## Sc9Al3N2 (P-3m1), (10-10) surface
r2SCAN results
work function: 3.51 eV

## tetragonal La₁₆SbSi₁₁ (P4̄), (110) surface plane
r2SCAN results
work function: 3.16 eV